## aqueous [MoO3(C9H6NO)(H2O)]⁻, distorted octahedral, singlet, ligand bound by 1 phenolic O and 1 ring N; ligand, in any protonation state: 8-hydroxyquinolinate
B3LYP-D4/C-PCM with no outer waters results
bond length from Mo to the ligand's phenolic O: 2.113 Å
bond length from Mo to the ligand's ring N: 2.343 Å
shortest bond length from Mo to oxo: 1.739 Å
longest bond length from Mo to oxo: 1.749 Å
bond length from Mo to water: 2.502 Å